Computed values

With SevenNet-l3i5 (machine-learned potential), we obtain for MoPt2Au [P4/mmm, No. 123] a lowest optical phonon at the zone centre (negative if imaginary) of 45.57 cm⁻¹. Calculations on CaMgSe2 [P4/mmm, No. 123] (ε_biax = -1% in the (100) plane) with PBEsol+D3 yield an energy relative to the unstrained cell of 1.814 meV/atom and a mean in-plane stress, positive in tension of -1.292 GPa. With r2SCAN meta-GGA, we obtain for RhAuSn2 [P-3m1] a resistivity from phonons at 300 K (in the basal plane) of 9.727 μΩ cm, a resistivity from phonons at 300 K (along c) of 24.50 μΩ cm, an electron-phonon coupling constant λ of 0.472 and an electrons' mean free path at 300 K of 9.045 nm. With r2SCAN meta-GGA, we obtain for Ca2RhNi2 [Immm, No. 71] a phonon-limited resistivity at 300 K of 13.8 μΩ cm. With HSE06 hybrid DFT, we obtain for EuAg3Ga [I4mm] (remark: doubtful: it relaxed to a cell whose proportions differ from the given one's by over 8%) a magnetic moment of 1.44 μB per atom. Calculations on Nb3Pd2 [I4/mmm, No. 139] with TPSS yield a density of states within about 0.2 eV of the Fermi level of 0.752 states/eV per atom. With r2SCAN meta-GGA, we obtain for SrAuZnSi2 [I-4m2, No. 119] a resistivity from phonons at 300 K (in the basal plane) of 16.08 μΩ cm, a resistivity from phonons at 300 K (along c) of 20.18 μΩ cm, an electron-phonon coupling constant λ of 0.365 and an electrons' mean free path at 300 K of 11.38 nm. Calculations on In3GaS4 [Pm, No. 6] with DFT (PBEsol) yield a formation energy of -0.54 eV per atom. Calculations on Sr2H4SeS3 [Cm, No. 8] with CAM-B3LYP (remark: doubtful: it includes the strain energy of another functional's geometry) yield an energy of mixing from SrH2S2 and SrH2Se2 in the P-3m1 structure of 1.269 meV/atom. Calculations on MoFe2InN [P4/mmm, No. 123] with r2SCAN meta-GGA yield a lowest optical phonon at the zone centre (negative if imaginary) of 111.9 cm⁻¹. Calculations on Ga2AlP3 [Cmc2_1, No. 36] with r2SCAN meta-GGA yield a lowest optical phonon at the zone centre (negative if imaginary) of 87.68 cm⁻¹, a mean lattice thermal conductivity at 300 K of 51.17 W/(m K) and a mean lattice thermal conductivity at 300 K with a single isotope of each element of 52.12 W/(m K). With optB86b-vdW, we obtain for Cs2Co4Se3S [Amm2] a magnetic moment of 0.34 μB per atom.